We ran HSE06-D3(BJ)//r2SCAN+rVV10 with a CCSD(T) cluster correction on the etch step (*N)2(*NH)SiCl + HF(g) + NH3(g) → (*N)2SiClF + *NH2 + NH3(g) (HF breaking the Si-N back bond (to *NH), with NH3 as the proton's relay) on β-Si3N4(0001) slab covered with 6.0 Cl/nm² and 6.0 NH/nm² (1.50 nm² cell) (remark: not checked against measurements) and found that its energy of co-adsorption of both molecules prior to reaction (exothermic negative) is -0.72 eV. When Al-terminated NiAl(100) with adsorbed Al(CH3CH(CH2)CH3)2(CH2CHCH2) is calculated with detailed balance with unit sticking on optB88-vdW//rev-vdW-DF2 (remark: the same calculation in rev-vdW-DF2 missed its lab check on binding energies), the log10 of the thermal desorption rate constant k_des in s⁻¹ at 200 °C is -14.8, the log10 of the thermal desorption rate constant k_des in s⁻¹ at 300 °C is -8.8 and the log10 of the thermal desorption rate constant k_des in s⁻¹ at 400 °C is -4.6. We ran r2SCAN on HSE06 geometries on the P(Si)–B(Si) pair in Si2N2O in Cmc2_1 (charge -1, spin 1/2, about C1 symmetry, nucleus: N with 3 Si at 1.71 to 1.75 Å, 3.03 Å from the atom with the most spin) (remark: this charge is never the stable one; in a test radical the isotropic part was over 25% off the all-electron value) and found that its ¹⁴N isotropic hyperfine coupling constant is 19.0 MHz and its dipolar hyperfine coupling T of ¹⁴N (A∥ = A_iso + 2T) is 1.57 MHz. We ran PBEsol on HSE06 geometries on the Y(Zr)–Al(Hf) pair in ordered Hf0.5Zr0.5O2 in Pc (polar orthorhombic phase, Hf and Zr in alternate (001) planes, charge -1, spin 1/2, about C1 symmetry, nucleus: Hf with 7 O at 2.03 to 2.28 Å, 4.63 Å from the atom with the most spin) (remark: this charge is never the stable one; the isotropic part lacks core polarization) and found that its ¹⁷⁷Hf Fermi contact hyperfine interaction is 3.17 MHz and its dipolar ¹⁷⁷Hf hyperfine coupling constant T (A∥ = a_iso + 2T) is 1.00 MHz.